First-principles data

Q: What does HSE06 give for As1 S1 Sc2 (R-3m)?
A: The D(E) averaged from about 0.2 eV below to about 0.2 eV above E_F is 0.303 states/eV per atom and the average electron speed at the Fermi level is 7.536 10⁵ m/s.